Computed values

1. LiIrBi<sub>2</sub>O<sub>6</sub> [R3], under biaxial strain of -1.2% in the (11-20) plane: LAK electronic DOS in a window of about ±0.2 eV centered on the Fermi energy 0.425 states/eV per atom
2. TiCo<sub>2</sub>In [Fm-3m]: r2SCAN (remark: doubtful) density 8.412 g/cm³, ⟨d<sub>NN</sub>⟩ 2.620 Å, unit-cell edge length a 6.051 Å, In-site bond length averaged over the 8 nearest neighbours 2.620 Å